Calculated properties

| formula | space group | case | method | ΔE$_f$ [eV] |
|---|---|---|---|---|
| Hf$_2$BTe | R$\bar{3}$m, no. 166 | neutral tellurium vacancy defect ($\mathrm{Vac_{Te}}$), 28-atom cell, from the pure elements | SevenNet-0 (machine-learned potential) | 2.12 |